Calculated properties

r2SCAN run on Sc2NbSiO7 [Cm, No. 8] finished: mean bond length between the Si site and its 5 nearest neighbours = 1.872 angstrom